Calculated properties

gas-phase dissociation GaMe2(NCO) → GaMe2 + NCO by PBE0-D3(BJ)//ωB97X-D3(BJ) (remark: not checked against measurements) → bond dissociation energy D_0 4.62 eV
the gas-phase dissociation Te(vinyl)Cl → TeCl + C2H3 by B2GP-PLYP-D3(BJ)//ωB97X-D3(BJ) (remark: not checked against measurements) → bond dissociation energy D_0 2.62 eV
the gas-phase dissociation CH3Br → CH3 + Br by r²SCAN-D4//ωB97X-D3(BJ) (remark: not checked against measurements) → bond dissociation energy D_0 2.82 eV
gas-phase dissociation SiMe3(OCH2CF3) → SiMe3 + OCH2CF3 by ωB97M-V//ωB97X-D3(BJ) (remark: not checked against measurements) → bond dissociation energy D_0 5.21 eV
vapor-phase Si(SiH3)Cl splitting into neutral SiCl and SiH3 fragments by ωB97M-V//ωB97X-D3(BJ) (remark: not checked against measurements) → bond dissociation energy D_0 2.47 eV
SiH3(OCH2CF3) → SiH2(OCH2CF3) + H (gas phase) by ωB97M-V//ωB97X-D3(BJ) (remark: not checked against measurements) → bond dissociation energy D_0 3.95 eV
gas-phase dissociation FeCp(SiH3)(CO) → Fe(SiH3)(CO) + Cp by PBE0-D3(BJ)//ωB97X-D3(BJ) (remark: not checked against measurements) → bond dissociation energy D_0 3.05 eV
the gas-phase dissociation GeH3(vinyl) → GeH3 + C2H3 by PBE0-D3(BJ)//ωB97X-D3(BJ) (remark: not checked against measurements) → bond dissociation energy D_0 3.54 eV
the gas-phase dissociation GeH2(PH3) → GeH2 + PH3 by PBE0-D3(BJ)//ωB97X-D3(BJ) (remark: not checked against measurements) → bond dissociation energy D_0 0.99 eV
vapor-phase LaI2(OH) splitting into neutral LaI2 and OH fragments by B2GP-PLYP-D3(BJ)//ωB97X-D3(BJ) (remark: not checked against measurements) → bond dissociation energy D_0 5.34 eV
ReOCl2 → ReCl2 + O (gas phase) by ωB97M-V//ωB97X-D3(BJ) (remark: not checked against measurements) → bond dissociation energy D_0 6.45 eV
vapor-phase Ru(CO)2 splitting into neutral Ru(CO) and CO fragments by r²SCAN-D4//ωB97X-D3(BJ) (remark: not checked against measurements) → bond dissociation energy D_0 2.06 eV